With LDA (CP2K, on a learned potential's structure, transmission mesh ang: 130), we obtain for a Σ5(310) grain boundary in Cu with a vacancy at the loose site a specific grain boundary resistance of 0.344 fΩ m².

Calculations on oxygen on a monolayer of Al on Ru on Os(0001) at -1.3% strain with the mean of r2SCAN and BEEF-vdW yield an E_ads(O) from 1/2 to 1 ML of -4.54 eV and an energy change on swapping the surface and subsurface layers under oxygen of 1.4 eV atom⁻¹.

With HSE06 (VASP, on relaxed structures), we obtain for the silicon jump from O past Si⁴⁺ to the NH that replaces O, around site 19 in model A of the Si(001)–SiO₂ interface (Si–O–Si bond angles 144° and 155°) a total-energy change for the migration step of 0.830 eV.

With r2SCAN, we obtain for Rh Σ11(113) with Si_Rh at the tight GB site a GB segregation energy E_seg per defect of 0.0200 eV, a specific grain-boundary energy of 0.52 J/m², a GB excess volume of 1.13 Å and a specific grain boundary resistance of 0.715 fΩ m².